## trigonal Y2CI2 [P-3m1]
vdW-DF-cx results
bulk modulus B0: 40 GPa

## hexagonal PdCaP [P6_3/mmc]
TM results
ΔEf: -0.95 eV per atom

## CoNi3Mn2 [P3m1]
r2SCAN results
magnetic moment: 1.40 μB/atom

## Ti3Se2Te4 [P-6m2]
rVV10 results
ΔEf: -0.65 eV per atom